First-principles data

Formula  Space group  System  Method  Remark  Transition level ε(-1/0) measured from the VBM [eV]  Pressure dependence of the (0/-1) level above EV, d(ET − EV)/dP [meV/GPa]  Pressure coefficient of EC − ε(0/-1) [meV/GPa]
MgO  Fm-3m  F on O's site next to a vacancy of Mg, in its lowest form at each charge  HSEsol  not checked against measurements  0.70  5  58